Simulation summary

CuCrHfSe4 (P2/m), neutral Cu-on-Cr antisite, 28-atom cell by r2SCAN meta-GGA -> total spin moment per cell 8.962 μB, maximum site-projected spin moment 3.083 μB
Rb$_{3}$AuO$_{2}$ (rubidium gold oxide) (R$\bar{3}$c), neutral rubidium monovacancy, calculated in a cell of 24 atoms by DFT (PBE) (remark: doubtful) -> total spin moment per cell 0.999 μB
CoNiTi2O6 (R3), neutral Co-on-Ti antisite (site 1 of 2), 40-atom cell by DFT (PBEsol) (remark: not the ground state) -> total spin moment per cell 21 μB, maximum site-projected spin moment 2.491 μB
Sn$_{3}$Ge$_{2}$SiN$_{8}$ (Pm), neutral tin monovacancy (site 1 of 3), calculated in a cell of 28 atoms by r2SCAN meta-GGA -> total spin moment per cell 4 μB, maximum site-projected spin moment 0.674 μB
alpha-trisilicon tetranitride (P31c), silicon-site aluminum (site 1 of 2), 1 of 12 replaced by DFT (PBE) (remark: doubtful) -> total spin moment per cell 0.499 μB, maximum site-projected spin moment 0.104 μB
BaSrTiO$_{4}$ (barium strontium titanium oxide) (I4mm), neutral barium monovacancy, calculated in a cell of 35 atoms by DFT (PBEsol) -> total spin moment per cell 2 μB, maximum site-projected spin moment 0.143 μB
α-quartz silicon(IV) oxide (P3$_{1}$21), oxygen-site nitrogen, 1 of 18 replaced by optB86b-vdW -> total spin moment per cell 1 μB, maximum site-projected spin moment 0.538 μB
CuGaSiO4 (Cc, No. 9), manganese substituting for copper, 1 in every 6 substituted by DFT (PBE) (remark: doubtful: the moment doesn't fit the electron count, so bands are partly filled on this k-mesh) -> total spin moment per cell 4.786 μB, maximum site-projected spin moment 3.898 μB
Ta$_{3}$NbN$_{4}$O$_{4}$ (Cm), nitrogen-site carbon (next to 1 Nb and 1 Ta), with 25% carbon by DFT (PBEsol) -> total spin moment per cell 1 μB, maximum site-projected spin moment 0.322 μB
Cd$_{5}$ZnO$_{6}$ (cadmium zinc oxide) (P$\bar{3}$m1), neutral oxygen monovacancy (site 3 of 3), calculated in a cell of 36 atoms by r2SCAN meta-GGA (remark: doubtful) -> total spin moment per cell 0.125 μB, maximum site-projected spin moment 0.012 μB
antimony selenide iodide (Pnma), selenium-site phosphorus, 1 of 8 replaced by optB88-vdW (remark: doubtful) -> total spin moment per cell 0.164 μB, maximum site-projected spin moment 0.040 μB
carbon (Fd$\bar{3}$m), neutral hydrogen at an interstitial site, calculated in a cell of 32 atoms by DFT (PBE) -> total spin moment per cell 1 μB, maximum site-projected spin moment 0.124 μB
YSi$_{2}$TaO$_{8}$ (I$\bar{4}$), neutral silicon monovacancy (site 1 of 2), calculated in a cell of 24 atoms by r²SCAN+rVV10 -> total spin moment per cell 4 μB, maximum site-projected spin moment 0.671 μB
MgCdGa$_{4}$O$_{8}$ (magnesium cadmium gallium oxide) (F$\bar{4}$3m), neutral gallium monovacancy, calculated in a cell of 28 atoms by PBE+D3(BJ) (remark: doubtful) -> total spin moment per cell 3 μB
Sc$_{4}$Y$_{2}$O$_{9}$ (scandium yttrium oxide) (R3), oxygen-site nitrogen (site 3 of 5), with 5.56% nitrogen by r2SCAN meta-GGA -> total spin moment per cell 1 μB, maximum site-projected spin moment 0.670 μB
NaLiSbNbO6 (R3), Mo substituting for Sb, 1 in 4 by r2SCAN meta-GGA -> total spin moment per cell 1 μB, maximum site-projected spin moment 0.401 μB